Crystal  Space group  Case  Functional  Remark  Result
TaNiB2  Pnma  electrons  r2SCAN with spin–orbit coupling  The undoped crystal's own electrons and holes change the coefficient by 10 μV/K or more up to 10²¹ per cm³ at 300 K, up to 10²¹ at 600 K and up to 10²¹ at 900 K, and the second set's often at heavier doping and lower temperature too. Those values, of which some even have their sign reversed, hang on the overlap, and on giving electrons and holes the same relaxation time. r2SCAN can close a real gap. HSE06 gives these bands no gap  S (600 K, doping 1e+18 cm⁻³) 2 μV/K; S (600 K, doping 1e+19 cm⁻³) 2 μV/K; S (600 K, doping 1e+20 cm⁻³) 1 μV/K; S (600 K, doping 1e+21 cm⁻³) -2 μV/K
β-Ba3Y(BO3)3  -  p-type conduction  r2SCAN with spin–orbit coupling  The holes are so heavy that they may hop rather than move in bands, which the calculation assumes  S (600 K, doping 1e+18 cm⁻³) 798 μV/K; S (600 K, doping 1e+19 cm⁻³) 600 μV/K; S (600 K, doping 1e+20 cm⁻³) 401 μV/K; S (600 K, doping 1e+21 cm⁻³) 198 μV/K
Sr2Ca(BO3)2  C2/m  free carriers (electrons)  HSE06 with spin–orbit coupling  -  S (600 K, doping 1e+18 cm⁻³) -515 μV/K; S (600 K, doping 1e+19 cm⁻³) -319 μV/K; S (600 K, doping 1e+20 cm⁻³) -140 μV/K
TlCuHfSe3  Cmcm  p-type conduction  r2SCAN with spin–orbit coupling  The undoped crystal's own electrons and holes change the coefficient by 10 μV/K or more up to 10¹⁸ per cm³ at 600 K and up to 10¹⁹ at 900 K, and the second set's often at heavier doping and lower temperature too. Those values hang on the gap, and on giving electrons and holes the same relaxation time. r2SCAN usually makes a gap too narrow. HSE06 gives these bands a gap of 1.19 eV  S (600 K, doping 1e+18 cm⁻³) 538 μV/K; S (600 K, doping 1e+19 cm⁻³) 374 μV/K; S (600 K, doping 1e+20 cm⁻³) 180 μV/K; S (600 K, doping 1e+21 cm⁻³) 47 μV/K
K2LiAlP2  Ibam  free carriers (electrons)  HSE06 with spin–orbit coupling  -  S (600 K, doping 1e+18 cm⁻³) -586 μV/K; S (600 K, doping 1e+19 cm⁻³) -390 μV/K; S (600 K, doping 1e+20 cm⁻³) -209 μV/K; S (600 K, doping 1e+21 cm⁻³) -99 μV/K
YScO2S  P4mm  p-type conduction  r2SCAN with spin–orbit coupling  -  S (600 K, doping 1e+18 cm⁻³) 774 μV/K; S (600 K, doping 1e+19 cm⁻³) 576 μV/K; S (600 K, doping 1e+20 cm⁻³) 380 μV/K; S (600 K, doping 1e+21 cm⁻³) 195 μV/K
C12H2AgBr2N4  P-1  free carriers (electrons)  HSE06 with spin–orbit coupling  -  S (600 K, doping 1e+18 cm⁻³) -65 μV/K; S (600 K, doping 1e+19 cm⁻³) -403 μV/K; S (600 K, doping 1e+20 cm⁻³) -275 μV/K; S (600 K, doping 1e+21 cm⁻³) -66 μV/K
ScInSe2  R3m  free carriers (electrons)  r2SCAN with spin–orbit coupling  The undoped crystal's own electrons and holes change the coefficient by 10 μV/K or more up to 10¹⁹ per cm³ at 300 K, up to 10²⁰ at 600 K and up to 10²⁰ at 900 K, and the second set's often at heavier doping and lower temperature too. Those values hang on the gap, and on giving electrons and holes the same relaxation time. r2SCAN usually makes a gap too narrow. HSE06 gives these bands a gap of 0.36 eV  S (600 K, doping 1e+18 cm⁻³) -15 μV/K; S (600 K, doping 1e+19 cm⁻³) -70 μV/K; S (600 K, doping 1e+20 cm⁻³) -196 μV/K; S (600 K, doping 1e+21 cm⁻³) -85 μV/K
Ba2MgAsP  Cmc2_1  p-type conduction  HSE06 with spin–orbit coupling  -  S (600 K, doping 1e+18 cm⁻³) 566 μV/K; S (600 K, doping 1e+19 cm⁻³) 370 μV/K; S (600 K, doping 1e+20 cm⁻³) 191 μV/K; S (600 K, doping 1e+21 cm⁻³) 66 μV/K
Sr2Bi3  Pnna  free carriers (electrons)  HSE06 with spin–orbit coupling  -  S (600 K, doping 1e+18 cm⁻³) -11 μV/K; S (600 K, doping 1e+19 cm⁻³) -11 μV/K; S (600 K, doping 1e+20 cm⁻³) -11 μV/K; S (600 K, doping 1e+21 cm⁻³) -8 μV/K
BaPd(PO4)2  C2/m  p-type conduction  r2SCAN with spin–orbit coupling  The undoped crystal's own electrons and holes change the coefficient by 10 μV/K or more up to 10¹⁸ per cm³ at 900 K, and the second set's often at heavier doping and lower temperature too. Those values hang on the gap, and on giving electrons and holes the same relaxation time. r2SCAN usually makes a gap too narrow. HSE06 gives these bands a gap of 2.62 eV  S (600 K, doping 1e+18 cm⁻³) 749 μV/K; S (600 K, doping 1e+19 cm⁻³) 551 μV/K; S (600 K, doping 1e+20 cm⁻³) 352 μV/K; S (600 K, doping 1e+21 cm⁻³) 151 μV/K
AgAuTeSe3  P21/m  electrons  HSE06 with spin–orbit coupling  -  S (600 K, doping 1e+18 cm⁻³) -108 μV/K; S (600 K, doping 1e+19 cm⁻³) -276 μV/K; S (600 K, doping 1e+20 cm⁻³) -150 μV/K; S (600 K, doping 1e+21 cm⁻³) -68 μV/K